PBEsol (partly with r2SCAN force constants) + T-matrix and Boltzmann transport predicts that a tungsten substitutional on carbon in 4H-silicon carbide (4H polytype, hexagonal (h) C site, neutral, W relaxed off the site, like an interstitial beside a vacancy, 1e20 defects/cm³, 300 K, relaxation-time approximation) (remark: the same calculation in r2SCAN missed its lab check; from a small supercell, whose images affect the defect strongly) has a phonon frequency (below which 50% of the heat is carried) of 2.1 THz and a phonon mean free path (below which 50% of the heat is carried) of 480 nm.